Calculated properties

awaruite (Ni3Fe), point defect Rh(Ni), 1 out of 24; HSE03; average DOS within approximately ±0.4 eV of the Fermi level: 0.288 states/eV per atom; spin polarisation near the Fermi level: -23.22 %; largest atomic spin magnetic moment: 3.513 Bohr magnetons
ScZr4 in No. 12, point defect H(i) (q = 0), supercell of 30 atoms; HSEsol; average DOS within approximately ±0.4 eV of the Fermi level: 1.106 states/eV per atom
C54-TiSi2; HSE03; average DOS within approximately ±0.4 eV of the Fermi level: 0.304 states/eV per atom
Ba2Pt5Ga4 in No. 69, point defect Al(Ga), 1 out of 12; r2SCAN meta-GGA; average DOS within approximately ±0.4 eV of the Fermi level: 0.372 states/eV per atom